formula, system, theory, remark, adsorption energy penalty vs. the clean surface (positive = weaker binding) [eV]
HCO adsorbate on the Mo(110) slab with a pre-existing adlayer of 2.3 Cp rings/nm², supercell area of 1.75 nm², optB88-vdW//rev-vdW-DF2, the same calculation in rev-vdW-DF2 missed its lab check on clean surfaces; the clean surface's cell may differ in width, 0.09
HF adsorbed on O-precovered Ru(0001) with 9.8 O atoms per nm², supercell area of 1.02 nm², r²SCAN+rVV10//rev-vdW-DF2, the same calculation in rev-vdW-DF2 missed its lab check on clean surfaces; it binds differently on the clean surface, -0.36